DFT results

the reaction Rh(acac)(CO)2* → Rh(acac)(CO)* + CO* on Rh(111) precovered with 10.2 H per nm² (1.57 nm² cell, acac: acetylacetonate) was studied in harmonic transition-state theory on optB88-vdW//rev-vdW-DF2 (remark: the same calculation in rev-vdW-DF2 missed its lab check on clean surfaces' barriers; may be too fast, as any rise to the separated fragments isn't counted), where its lg(k_fwd/s⁻¹) at 200 °C equals 10.0, its lg(k_fwd/s⁻¹) at 300 °C equals 10.6, its lg(k_fwd/s⁻¹) at 400 °C equals 11.0 and its log10 of the reactive sticking probability at 300 °C, assuming no blocking by the layer equals 0.0.
Within TASK on r2SCAN geometries, InGaZnO4 (space group R3m) doped with 1.4×10²¹ cm⁻³ Lu on 11.1% of the In sites (layered Ga/Zn ordering, periodically repeated neutral impurities, r2SCAN lattice of the pure host crystal, spin-orbit coupling not included) (remark: not checked against measurements) is found to have a number of free charge carriers in the host bands per impurity atom of 0.00.
oxygen interstitial (O_i) in amorphous Ga-Zn oxide with Ga:Zn = 1:1 (where the defect of charge 0 is a peroxide species, first O coordinated to Ga at 1.91 Å and Zn at 2.00 Å, second to Ga at 1.89 Å and Zn at 2.32 Å, EF at the bottom of the conduction band, with respect to 1/2 O2) was studied in HISS (remark: a learned potential made the glass; not checked against measurements, and a related check on crystals missed; one site in one model), where its defect formation energy, q = 0 equals 0.88 eV and its defect formation energy, q = -2 equals -2.86 eV.
Sn on Ta's site in Ta2N (P-31m) (rich limits set by the pure elements or spontaneous vacancies, ignoring other compounds) was studied in DFT-r2SCAN (remark: not checked against measurements), where its E_sol(Sn), Ta-rich, μ_Sn = E_bulk(Sn) equals 3.68 eV and its E_sol(Sn), N-rich, μ_Sn = E_bulk(Sn) equals 2.14 eV.
Within r2SCAN+rVV10, Rh on Ru(0001) in pseudomorphic registry (2-monolayer film) is found to have a work function of 5.22 eV, a shortest bond from the contact layer to a substrate Ru atom of 2.64 angstrom, a mean Bader charge per first-layer atom of -0.01 e, an unsigned Hirshfeld spin moment per atom in the outermost layer of 0.33 Bohr magnetons and a d-band centre of the outermost atomic layer, referenced to the Fermi energy of -1.80 eV.
Within PBEsol ΔSCF on r2SCAN+rVV10 geometries, a surface Zr atom (bonded to 6 O, and to N of the adsorbate; 1.3 Å below the adsorbate-free surface's top heavy atom) beside intact adsorbed SiMe2(NMe2)2 on hydroxylated monoclinic ZrO2(-111) surface (4.5 bridging OH/nm²) (θ = 0.75 nm⁻²) (remark: its lab check passed, but had no case like this; its calibration, in a metal, may not carry over; a bond of the surface opens; less sure for a transition metal in a compound) is found to have a Zr 3d5/2 binding energy (referenced to the vacuum level of the adsorbate-free surface, calibrated to one measured line) of 185.96 eV.
Within CCSD(T)//PBE0-D3(BJ), the gas-phase reaction MoBr3 → MoBr2 + Br is found to have a BDE at 298 K of 319.7 kJ/mol.
the molecular H2 interstitial defect in amorphous InGaO (In/Ga = 1/1) (averaged over sites neighbouring voids) was studied in DD-PBE0 + transition-state theory with r2SCAN prefactors (remark: a learned potential made the glass; not checked against measurements), where its log10 of the lowest-barrier hop rate per second for H2 migration, charge 0, at 100 °C equals -0.6, its log10 of the lowest-barrier hop rate per second for H2 migration, charge 0, at 250 °C equals 3.1 and its log10 of the lowest-barrier hop rate per second for H2 migration, charge 0, at 400 °C equals 5.1.
oxygen vacancy near the interface of silicon (001) with HfO2 (bottom Si(001)/a-HfO2 interface #2, 5.2 Å into the a-HfO2, site bonded to 3 Hf) was studied in DFT-HSE06 (remark: one site in one model; this method missed its lab check), where its isotropic part of the 177Hf hyperfine tensor at the atom with the largest spin, charge state +1 equals 180.8 MHz.
GeH4-adsorbed hydroxylated α-Al2O3 (0001) surface, 15.3 bridging OH groups/nm² (intact molecule, surface coverage 0.73 nm^-2) was studied in RPBE-D3//r2SCAN+rVV10 (remark: not checked against measurements), where its adsorption energy E_ads (negative = exothermic) equals -0.32 eV.
Within a collision-limit estimate on ωB97M-V//PBE0-D3(BJ), the gas-phase reaction GaEt3(PH3) → GaEt3 + PH3 (remark: not checked against measurements; at the collision or kT/h limit) is found to have an upper-limit estimate of log10(k∞ / s⁻¹) at T = 200 °C of 13.0.
Within harmonic transition-state theory on RPBE//rev-vdW-DF2, AlH3Br(ads) → AlH2Br(ads) + H(ads) on Al-terminated Al3Ta(110) is found to have a lg(k_fwd/s⁻¹) at 200 °C of 11.4, a lg(k_fwd/s⁻¹) at 300 °C of 11.7, a lg(k_fwd/s⁻¹) at 400 °C of 12.0 and a log10(k_rev/s⁻¹) at 300 °C, per site at unit coverages of 12.1.